Calculations on Ag2CdGeSe4 (space group I-4) with r²SCAN yield a shear modulus of 13 GPa and an elastic modulus (E) of 37 GPa.

Calculations on high-temperature clinopyroxene LiCrSi2O6 with r2SCAN+U yield a shear modulus of 79 GPa and an elastic modulus (E) of 198 GPa.

Calculations on MnAlF5 (space group Cmcm) with r2SCAN+U yield a shear modulus of 41 GPa and an elastic modulus (E) of 109 GPa.

Calculations on CaPt3P (space group P4/nmm) with r²SCAN yield a shear modulus of 62 GPa and an elastic modulus (E) of 164 GPa.

Calculations on TiV7 (space group R-3m) with GGA-PBEsol yield a shear modulus of 42 GPa and an elastic modulus (E) of 118 GPa.

Calculations on Ti4N5 (space group I4/m) with r2SCAN+rVV10 yield a shear modulus of 175 GPa and an elastic modulus (E) of 426 GPa.

Calculations on MnRuAs (space group P-62m) with r²SCAN yield a shear modulus of 74 GPa and an elastic modulus (E) of 195 GPa.

Calculations on Sr4RhO6 (space group R-3c) with r²SCAN yield a shear modulus of 55 GPa and an elastic modulus (E) of 141 GPa.

With GGA-PBEsol, we obtain for Sc5N4 (space group C2/m) a shear modulus of 129 GPa and an elastic modulus (E) of 309 GPa.

Calculations on VCuAl2 (space group P4/mmm) with r²SCAN yield a shear modulus of 71 GPa and an elastic modulus (E) of 179 GPa.

Calculations on Y3Mg2Os (space group P4/mmm) with r²SCAN yield a shear modulus of 31 GPa and an elastic modulus (E) of 79 GPa.

With r2SCAN+rVV10, we obtain for MgMnF5 (space group P-1) a shear modulus of 38 GPa and an elastic modulus (E) of 95 GPa.

Calculations on ThGe (space group Fm-3m) with r2SCAN+rVV10 yield a shear modulus of 49 GPa and an elastic modulus (E) of 125 GPa.

With r²SCAN, we obtain for Hf3Ni4As4 (space group Pm) a shear modulus of 70 GPa and an elastic modulus (E) of 183 GPa.

Calculations on TiNi4P2 (space group P42/mnm) with r²SCAN yield a shear modulus of 78 GPa and an elastic modulus (E) of 208 GPa.

With r²SCAN, we obtain for delafossite silver aluminum oxide (space group R-3m) a shear modulus of 63 GPa and an elastic modulus (E) of 169 GPa.